one-shot HSE06 on r2SCAN+rVV10 orbitals and geometries predicts that a free-standing (111) film of 5 cation layers cut from polar orthorhombic (Pca21) Hf0.5Zr0.5O2 (polar axis c, Hf and Zr in alternate planes, with 2 × (F⁻ added on the positive face and O replaced by F on the negative face) per 45 Å² cell) (remark: not checked against measurements; it may have no barrier to the lower form; only metastable) has a change in ionisation energy from the bare film (from the bulk band edge, mean of both faces) of -0.66 eV.

one-shot HSE06 on r2SCAN+rVV10 orbitals and geometries predicts that a free-standing (110) film of 8 cation layers cut from monoclinic (P21/c) HfO2 (with 1 HCl taken up on each face per 38 Å² cell) (remark: not checked against measurements; sensitive to the arrangement of H) has a change in ionisation energy from the bare film (from the bulk band edge, mean of both faces) of 1.99 eV.

one-shot HSE06 on r2SCAN+rVV10 orbitals and geometries predicts that a free-standing ($\bar{1}$01) slab of monoclinic (P21/c) ZrO$_{2}$ with 8 cation layers (after adsorption of 5 H$_{2}$O per 35 Å² on each of the two surfaces) (remark: not checked against measurements; some molecules are loosely bound and turn easily; sensitive to the arrangement of H) has a change in ionisation energy from the bare film (from the bulk band edge, mean of both faces) of -0.44 eV.

one-shot HSE06 on r2SCAN+rVV10 orbitals and geometries predicts that a freestanding (0001)-oriented α-Al$_{2}$O$_{3}$ (corundum structure, R$\bar{3}$c) film 8 cation layers thick (2 adsorbed HF per face per 20 Å² surface unit cell, indices based on a 4.8 × 4.8 × 13.0 Å unit cell) (remark: not checked against measurements; sensitive to the arrangement of H) has a change in ionisation energy from the bare film (from the bulk band edge, mean of both faces) of -0.16 eV.

one-shot HSE06 on r2SCAN+rVV10 orbitals and geometries gives a (10$\bar{1}$0) slab in vacuum with 6 cation layers cleaved from bulk wurtzite AlN (space group P6_3mc) (double-sided adsorption, 1 H$_{2}$O per side per (2×1) cell of 31 Å²) (remark: not checked against measurements; sensitive to the arrangement of H) a change in ionisation energy from the bare film (from the bulk band edge, mean of both faces) of -1.50 eV.

one-shot HSE06 on r2SCAN+rVV10 orbitals and geometries predicts that an unsupported (100) thin film of β-phase (C2/m) Ga$_{2}$O$_{3}$ with a thickness of 6 cation layers (Miller indices referred to a 12.2 × 3.0 × 5.8 Å cell, 2×1 surface cell, 2 HCl adsorbed per 35 Å² cell on each surface) (remark: not checked against measurements; sensitive to the arrangement of H) has a change in ionisation energy from the bare film (from the bulk band edge, mean of both faces) of 0.57 eV.

one-shot HSE06 on r2SCAN+rVV10 orbitals and geometries predicts that a (10$\bar{1}$0) slab in vacuum with 6 cation layers cleaved from bulk wurtzite ZnO (space group P6_3mc) (double-sided adsorption, 1 H$_{2}$O per side per (2×1) cell of 34 Å²) (remark: not checked against measurements; sensitive to the arrangement of H) has a change in ionisation energy from the bare film (from the bulk band edge, mean of both faces) of -0.35 eV.

one-shot HSE06 on r2SCAN+rVV10 orbitals and geometries predicts that a freestanding rutile-type TiO$_{2}$ (P42/mnm) nanosheet with (001) faces and a thickness of 10 cation layers (2×2 surface supercell (84 Å²), each surface carrying 4 substitutional NH on O sites) (remark: not checked against measurements; sensitive to the arrangement of H) has a change in ionisation energy from the bare film (from the bulk band edge, mean of both faces) of -0.32 eV.